First-principles data

A freestanding sheet of WS2 was studied in PBEsol, where its electron affinity χ equals 3.80 eV.

Within PBE+D3(BJ), a freestanding sheet of BiSbSTe2 (parallel bilayer, Te-on-Te stacking) (remark: doubtful) is found to have an electron affinity χ of 4.30 eV.

A freestanding sheet of WSTe was studied in LDA (remark: doubtful), where its electron affinity χ equals 3.33 eV.

Within PBE+D3(BJ), a sheet of MoSTe (two layers, parallel, Te over a hollow) (remark: doubtful) is found to have an electron affinity χ of 5.80 eV.